Computed values

| crystal | symmetry | case | method | WF [eV] |
|---|---|---|---|---|
| Y$_2$InP | R$\bar{3}$m, #166 | (11$\bar{2}$0) surface, 3.9 Å slab | PBEsol | 3.22 |
| YAgCuIn | F$\bar{4}$3m, #216 | (110) surface, 9.5 Å slab | WC | 3.42 |
| PtPd | P$\bar{6}$m2, #187 | (11$\bar{2}$0) surface, 12.2 Å slab | HSE06 | 5.05 |
| Nb$_2$RhCo$_2$ | P4/mbm, #127 | (100) surface, 13.5 Å slab | r2SCAN | 4.07 |